## the gas-phase reaction Rh(allyl)(chd) + NH3 → Rh(NH2)(chd) + propene, chd: 1,3-cyclohexadiene
transition-state theory on CCSD(T)//PBE0-D3(BJ) results
remark: not checked against measurements; the barrier from the reactants' complex may be much higher
log10 of the pseudo-first-order rate constant in s⁻¹ at 100 Pa of co-reactant and 200 °C: -6.9
log10 of the pseudo-first-order rate constant in s⁻¹ at 100 Pa of co-reactant and 300 °C: -5.3
log10 of the pseudo-first-order rate constant in s⁻¹ at 100 Pa of co-reactant and 400 °C: -4.1

## pristine TiN(100), reaction [C6H6N]* + MoOF4 → F* + [C6H6N]MoOF3* at a full inhibitor layer of aniline (bound by aniline → C6H6N* + ½ H2; 4.5 per nm²), supercell area of 1.78 nm²
optB88-vdW//r2SCAN+rVV10 results
remark: not checked against measurements; in the adsorbed product the ligand only bridges to the surface; other bonds change too
ΔE_rxn (separated reactants → adsorbed products): -1.88 eV

## amorphous InGaZnO4 of low density (5.53 g/cm³), Zn atom (with a share of the trapped electrons; neighbours O at 2.00, 2.07 and 2.21 Å; nearest metal Zn at 2.49 Å; 4.1 Å from the defect) at interstitial H (charge -1; as a hydroxyl; nearest metals Ga at 2.4 Å, Zn at 2.5 Å, Zn at 2.5 Å, Zn at 2.9 Å and Ga at 3.1 Å)
DFT (r2SCAN) results
remark: not checked against measurements; a learned potential made the glass; it may ionize in a larger cell; metals trap two of the electrons, and in HSE06 such forms are almost never as stable as charge +1; includes a lasting rearrangement of the glass; without the cell's charged background, about 0.2 eV higher per unit of positive charge; with the core hole its sign may differ
initial-state Zn 1s binding energy relative to the average for zinc in the defect-free film: 0.68 eV
Zn 1s binding energy shift without final-state effects, relative to the same atom in the absence of the defect: 0.60 eV

## diamond cubic Si (space group Fd-3m), interstitial vanadium (V, which isn't a vacancy), charge +1, spin 2, about D2d symmetry, nucleus: Si with 4 Si at 2.35 to 2.36 Å, 4.52 Å from the atom with the most spin, mean of 8 alike
DD-PBE0 on HSE06 geometries results
remark: the ground state is unsure; the isotropic part lacks core polarization
isotropic HFCC of ²⁹Si: -4.18 MHz
anisotropic ²⁹Si hyperfine constant b (A∥ = a + 2b): -0.11 MHz